DFT results

Formula	Space group	System	Method	Vacuum work function [eV]
MnNi₇	P4/mmm, no. 123	(112) slab	DFT-r2SCAN	4.80
Li₄MgHg	P2₁/m, no. 11	(112̄) slab	DFT-r2SCAN	3.09
C16 Zr₂Ni	-	(001) slab, non-spin-polarized	r2SCAN+rVV10	4.18
CaMg₄Au₂	P4₂/mnm, no. 136	(201) slab	DFT-r2SCAN	3.55